First-principles data

| Crystal | Space group | Method | K0 [GPa] |
|---|---|---|---|
| indium gallium antimonide (InGa2Sb3) | P3m1 | PBEsol | 48 |
| Mg2Bi3SbO12 | Cmm2 | PBEsol | 142 |
| Sr2PbAl3Ge3H3 | R3 | PET-MAD-S 1.6 (machine-learned potential) | 46 |
| Al3As2Bi | I-4m2 | PBEsol | 61 |
| MoSeTe | P6_3mc | rev-vdW-DF2 | 46 |
| Sn2Si2CGe3 | Pm | PET-OMat-S (machine-learned potential) | 70 |
| Cd2Zn2S3Se | Pm | PBEsol | 65 |
| hafnium tantalum silicide (HfTaSi4) | C2/m | MACE-MPA-0 (machine-learned potential) | 165 |